Formula & Symmetry & Theory & Density of states within about 0.2 eV of the Fermi level [states/eV per atom] & Shear modulus (Hill average) [GPa] & Young's modulus (Hill average) [GPa] & Elastic constant C11 [GPa] & Elastic constant C12 [GPa] & Elastic constant C13 [GPa] \\
\hline
Ti2NbMo3 & R-3m & DFT-PBEsol & 0.654 & 65.23 & 175.8 & 292.4 & 158.1 & 135.3 \\